Q: What does r2SCAN ΔSCF on r2SCAN+rVV10 geometries give for a surface Si atom (bonded to 3 Si, and to Cl of the adsorbate; 2.7 Å below the adsorbate-free surface's top heavy atom) beside reacted ClF3 (split into Cl (on Si), 2 × F (on Si) and Cl2FSi (with Cl2Si from the slab, with no bond to the surface)) on Si(111), with one Cl on each top Si atom (coverage 0.87 per nm²) (remark: other products may be lower)?
A: The core-level Si 2p3/2 binding energy (from the vacuum level of the adsorbate-free surface, calibrated to one measured line) is 105.79 eV, the core-level Si 2p3/2 binding-energy shift (relative to the substrate's own line) is 0.73 eV, the initial-state part of the Si 2p3/2 shift (relative to the substrate's own line) is 0.57 eV and the final-state (screening) part of the Si 2p3/2 shift (relative to the substrate's own line) is 0.16 eV.